First-principles data

CuCrSe2 (copper chromium selenide) (space group R3m)
functional: HSE06 hybrid DFT
lowest zone-center optical phonon frequency (negative if imaginary): 72.36 cm⁻¹

Sr2SnO4 (strontium tin oxide) (space group Cmce)
functional: r2SCAN meta-GGA
lowest zone-center optical phonon frequency (negative if imaginary): 17.14 cm⁻¹

Fr2CsCuF6 (francium cesium copper fluoride) (space group Fm-3m)
functional: GGA-PBEsol
lowest zone-center optical phonon frequency (negative if imaginary): 13.64 cm⁻¹

PrSeF (space group P4/nmm), on the lattice of PrSF
functional: GGA-PBEsol
lowest zone-center optical phonon frequency (negative if imaginary): 87.51 cm⁻¹

AgAu3Br3I (space group Cm)
functional: HSE06 hybrid DFT
lowest zone-center optical phonon frequency (negative if imaginary): 14.60 cm⁻¹

ScGe2 (scandium germanide) (space group Cmcm), +2% biaxial strain in the (001) plane
functional: PET-OMat-S (machine-learned potential)
lowest zone-center optical phonon frequency (negative if imaginary): 77.35 cm⁻¹

Cu2CdPbS2Se2 (space group C2)
functional: r2SCAN meta-GGA
lowest zone-center optical phonon frequency (negative if imaginary): 54.02 cm⁻¹

Nb3B4 (niobium boride) (space group Immm), -2.4% biaxial strain in the (100) plane
functional: MACE-MPA-0 (machine-learned potential)
lowest zone-center optical phonon frequency (negative if imaginary): 196.2 cm⁻¹

NbZr2CN2 (space group Imm2)
functional: GGA-PBEsol
lowest zone-center optical phonon frequency (negative if imaginary): 166.4 cm⁻¹

CdZn4SeTe4 (space group R3m), +2.4% biaxial strain in the (10-10) plane
functional: GGA-PBEsol
lowest zone-center optical phonon frequency (negative if imaginary): 26.46 cm⁻¹

intermetallic Mn2CoIn (space group F-43m), -1.5% biaxial strain in the (111) plane
functional: r2SCAN meta-GGA
remark: not the ground state
lowest zone-center optical phonon frequency (negative if imaginary): 141.8 cm⁻¹

CsSiO6I (space group P312)
functional: r2SCAN meta-GGA
lowest zone-center optical phonon frequency (negative if imaginary): 54.64 cm⁻¹

CsAgCl2 (cesium silver chloride) (space group R-3m)
functional: r2SCAN meta-GGA
lowest zone-center optical phonon frequency (negative if imaginary): 51.40 cm⁻¹

intermetallic Pd2AgSn (space group Fm-3m)
functional: GGA-PBEsol
lowest zone-center optical phonon frequency (negative if imaginary): 121.1 cm⁻¹

Pd4PtAg4 (space group I4/mmm), -2% uniaxial strain along [001]
functional: GGA-PBEsol
lowest zone-center optical phonon frequency (negative if imaginary): 103.7 cm⁻¹

chalcopyrite CuGaS2 (space group I-42d)
functional: HISS+SOC
lowest zone-center optical phonon frequency (negative if imaginary): 84.96 cm⁻¹

tetragonal VIr, +1.8% shear strain between [110] and [001]
functional: PBEsol+D3(BJ)-ATM
lowest zone-center optical phonon frequency (negative if imaginary): 187.1 cm⁻¹

Nb2Ni2GeSi (space group P4mm)
functional: GGA-PBEsol
lowest zone-center optical phonon frequency (negative if imaginary): 125.6 cm⁻¹
phonon-limited in-plane resistivity ρab at 300 K: 43.61 μΩ·cm
phonon resistivity ρph parallel to c at T = 300 K: 16.01 μΩ·cm
e-ph coupling constant: 0.332
mean free path le of conduction electrons at 300 K: 4.349 nm

CsLi2P (cesium lithium phosphide) (space group R-3m)
functional: GGA-PBEsol
lowest zone-center optical phonon frequency (negative if imaginary): 38.30 cm⁻¹
average lattice thermal conductivity at 300 K: 2.219 W/m-K
phonon thermal conductivity κph in the plane normal to c at 300 K: 2.992 W/m-K
phonon thermal conductivity along the c-axis at 300 K: 0.672 W/m-K
Tr(κL)/3 at 300 K with zero isotopic mass variance: 2.260 W/m-K

Hg3ZnSe2Te2 (space group Pmm2)
functional: GGA-PBEsol
lowest zone-center optical phonon frequency (negative if imaginary): 18.90 cm⁻¹
average lattice thermal conductivity at 300 K: 0.852 W/m-K
Tr(κL)/3 at 300 K with zero isotopic mass variance: 0.853 W/m-K

TiNb3C4 (titanium niobium carbide) (space group Pm-3m)
functional: HSE06 hybrid DFT
lowest zone-center optical phonon frequency (negative if imaginary): 227.8 cm⁻¹

Cd2Zr3O8 (space group C2/m)
functional: PBE0
lowest zone-center optical phonon frequency (negative if imaginary): 90.79 cm⁻¹

intermetallic BaAg2Zn (space group R-3m)
functional: GGA-PBEsol
lowest zone-center optical phonon frequency (negative if imaginary): 58.10 cm⁻¹
phonon-limited in-plane resistivity ρab at 300 K: 15.54 μΩ·cm
phonon resistivity ρph parallel to c at T = 300 K: 44.95 μΩ·cm
e-ph coupling constant: 0.437
mean free path le of conduction electrons at 300 K: 7.667 nm

CsCaIrH6 (cesium calcium iridium hydride) (space group F-43m)
functional: r2SCAN meta-GGA
lowest zone-center optical phonon frequency (negative if imaginary): 31.86 cm⁻¹
⟨ε∞⟩: 3.522
n∞ (orientational average): 1.877
optical birefringence (extraordinary minus ordinary): 0.000